Compound & System & Theory & Remark & Result \\
\hline
C-substituted AlN (P63mc, Al-site dopant fraction 2.78%, dopant concentration 1.3×10²¹ cm⁻³) & periodic array of neutral dopants, at the undoped r2SCAN lattice, second-lowest competing form, site symmetry 3m & r²SCAN & not checked against measurements & energy relative to the preferred form with site symmetry m 1.22 eV; mean nearest-neighbor distance of C 1.798 Å; shortest nearest-neighbor distance of C 1.447 Å; longest nearest-neighbor distance of C 1.915 Å; displacement of C from the lattice site 0.19 Å; magnetic moment per dopant 1 μB \\
4H-SiC (P63mc) with V on 2.78% of the Si sites (1.3×10²¹ cm⁻³) & periodic array of neutral dopants, site beside 4 C (quasi-cubic), at the undoped r2SCAN lattice, lowest competing form, site symmetry 3m & r²SCAN & not checked against measurements & energy relative to the preferred form with site symmetry m 0.11 eV; mean nearest-neighbor distance of V 1.966 Å; shortest nearest-neighbor distance of V 1.960 Å; longest nearest-neighbor distance of V 1.985 Å; displacement of V from the lattice site 0.04 Å; magnetic moment per dopant 1 μB \\
F-substituted GaN (P63mc, N-site dopant fraction 2.78%, dopant concentration 1.2×10²¹ cm⁻³) & periodic array of neutral dopants, at the undoped r2SCAN lattice, third-lowest competing form, site symmetry 3m & r²SCAN & not checked against measurements & energy relative to the preferred form with site symmetry m 0.41 eV; mean nearest-neighbor distance of F 2.163 Å; shortest nearest-neighbor distance of F 1.843 Å; longest nearest-neighbor distance of F 2.270 Å; displacement of F from the lattice site 0.69 Å \\